Computed values

ordered Hg0.2Zn0.8Se0.4Te0.6 (space group Cm), neutral Se vacancy (next to 1 Hg and 3 Zn), calculated in a cell of 30 atoms | HSE (remark: doubtful: the k-mesh, or the interpolation on it, may be too coarse) | theoretical largest eigenvalue gap in the neighborhood of the Fermi level 0.305 eV | theoretical ε(lowest unoccupied) − ε(highest occupied) 0.305 eV
zinc-blende cadmium selenide (space group F-43m), Ge on the Cd site, on 1 of 16 sublattice sites | GGA-PBEsol | theoretical largest eigenvalue gap in the neighborhood of the Fermi level 0.582 eV | theoretical ε(lowest unoccupied) − ε(highest occupied) 0.582 eV; vs measured: undoped CdSe (sphalerite, F-43m): band gap = 1.7 eV (300 K, direct)
ordered CuGa0.5Al0.5S2 (space group I-42m), Cl on the S site, on 1 of 16 sublattice sites | r²SCAN+D4 (remark: doubtful) | theoretical largest eigenvalue gap in the neighborhood of the Fermi level 0.682 eV
CsScHgF6 (space group P312), neutral O interstitial, 27-atom cell | r²SCAN | theoretical largest eigenvalue gap in the neighborhood of the Fermi level 3.437 eV | theoretical ε(lowest unoccupied) − ε(highest occupied) 3.437 eV